Simulation summary

[TM] orthorhombic ZrRhP [Pnma, no. 62]: density of states within about 0.4 eV of the Fermi level = 0.278 states/eV per atom
[HSE12] C15 TiCo2, titanium-site aluminum (Al_Ti), site fraction 1/8: density of states within about 0.4 eV of the Fermi level = 0.649 states/eV per atom
[DFT (LDA)] TaW3Mo2 [P4/mmm]: density of states within about 0.4 eV of the Fermi level = 0.468 states/eV per atom
[hybrid DFT (HSE06)] cubic AgAl7 [Fm-3m, no. 225], aluminum-site zinc (Zn_Al) (next to 2 Ag and 10 Al), site fraction 1/28: density of states within about 0.4 eV of the Fermi level = 0.326 states/eV per atom
[DFT (r2SCAN)] tetragonal TaPd9Sb2 [P4/mmm, no. 123]: density of states within about 0.4 eV of the Fermi level = 0.486 states/eV per atom
[hybrid DFT (HSE06)] tetragonal NiRh2O4, oxygen-site bromine (Br_O), site fraction 1/16: density of states within about 0.4 eV of the Fermi level = 0.000 states/eV per atom, net spin moment of the cell = 7 μB, largest spin moment on one atom = 1.715 μB
[optB88-vdW] triclinic CaHf5Al2N2 [P-1, no. 2], long dopant–dopant distance: density of states within about 0.4 eV of the Fermi level = 0.575 states/eV per atom
[MVS] tetragonal Zr2PdAu [P4/mmm, no. 123], neutral gold-on-palladium antisite (Au_Pd), 32-atom simulation cell: density of states within about 0.4 eV of the Fermi level = 0.987 states/eV per atom
[hybrid DFT (HSE06)] tetragonal La2Sc4Ge3O2 [I4/mmm, no. 139]: density of states within about 0.4 eV of the Fermi level = 0.483 states/eV per atom
[hybrid DFT (HSE06)] cubic Co4InS8 [F-43m, no. 216]: density of states within about 0.4 eV of the Fermi level = 0.373 states/eV per atom
[r2SCAN+SOC] YRhInGa4 [P4/mmm]: density of states within about 0.4 eV of the Fermi level = 0.276 states/eV per atom
[BEEF-vdW] tetragonal Mn2IrRhCo2Al2 [P-4m2, no. 115]: density of states within about 0.4 eV of the Fermi level = 0.596 states/eV per atom, spin polarisation near the Fermi level = 71.27 %, largest spin moment on one atom = 2.968 μB
[DFT (r2SCAN)] D019 Ni3Sn: density of states within about 0.4 eV of the Fermi level = 0.802 states/eV per atom
[DFT (r2SCAN)] monoclinic Sn2Si5C6Ge [Cm, no. 8], silicon-site gallium (Ga_Si) (site 2 of 5), 6.67% Ga doping: density of states within about 0.4 eV of the Fermi level = 0.076 states/eV per atom
[hybrid DFT (HSE06)] tetragonal AuSn3Sb2 [I4/mmm, no. 139], neutral vacancy on the gold sublattice (V_Au), 30-atom simulation cell: density of states within about 0.4 eV of the Fermi level = 0.428 states/eV per atom
[DFT-PBEsol] orthorhombic Mn6Fe2Co [Immm, no. 71]: density of states within about 0.4 eV of the Fermi level = 1.376 states/eV per atom, spin polarisation near the Fermi level = 30.44 %, largest spin moment on one atom = 2.174 μB